Computed values

1. hexagonal Ti (space group P63/mmc, no. 194), migration of the S interstitial, at the highest saddle for diffusion within the (001) plane, S next to 6 Ti, host Ti displaced off the lattice sites: r2SCAN meta-GGA closest S-Ti contact 2.24 angstrom, off-centre distance of sulfur from the closest ideal titanium site (vacated) 1.44 angstrom, site-to-site distance d for the S jump 1.68 angstrom